Formula	System	Theory	Remark	Change from spin-orbit coupling in the Fermi level's depth in the band (undoped host with as many electrons in rigid bands) [eV]
β-Ga2O3 (C2/m) with Nb on 4.17% of the Ga sites (1.6×10²¹ cm⁻³)	periodic array of neutral dopants, site beside 6 O, at the undoped r2SCAN lattice, site symmetry m	r2SCAN meta-GGA	not checked against measurements; dopant states pin the Fermi level, so the carrier count is an estimate	0.000
InP (F-43m) with Te replacing 1.56% of the P atoms (3.1×10²⁰ cm⁻³)	ordered neutral dopants, lattice constants fixed at pristine r2SCAN+rVV10 values	r2SCAN meta-GGA	not checked against measurements	-0.002
3C polytype of SiC (F-43m) with nitrogen substituting for 3.7% of the carbon at a dopant density of 1.8×10²¹ cm⁻³	periodic neutral impurities, r2SCAN lattice of the undoped host	r2SCAN meta-GGA	not checked against measurements	0.000
nitrogen-doped 4H-SiC (P6_3mc) containing 1.0×10²¹ cm⁻³ of substitutional N_C (2.08% of that sublattice)	periodic array of neutral dopants, site beside 4 Si (quasi-cubic), at the undoped r2SCAN lattice, site symmetry 3m	r2SCAN meta-GGA	not checked against measurements; another form is close in energy, and other methods may prefer it	0.000
Si (Fd-3m) with Bi on 0.781% of the Si sites (3.9×10²⁰ cm⁻³)	periodic array of neutral dopants, at the undoped r2SCAN lattice	r2SCAN meta-GGA	not checked against measurements	0.000
ZnO (P63mc) with Sc on 6.25% of the Zn sites (2.6×10²¹ cm⁻³)	periodic array of neutral dopants, at the undoped r2SCAN lattice	r2SCAN meta-GGA	not checked against measurements	0.000
SiGe (F-43m) with Bi on 3.7% of the Si sites (8.7×10²⁰ cm⁻³)	ordered alloy, periodic array of neutral dopants, at the undoped r2SCAN lattice	r2SCAN meta-GGA	not checked against measurements	0.000
β-Ga2O3 (C2/m) with substitutional Si_Ga at a concentration of 3.2×10²¹ cm⁻³ (8.33% of Ga sites)	periodic array of neutral dopants, site beside 4 O, at the undoped r2SCAN lattice	r2SCAN meta-GGA	not checked against measurements	0.000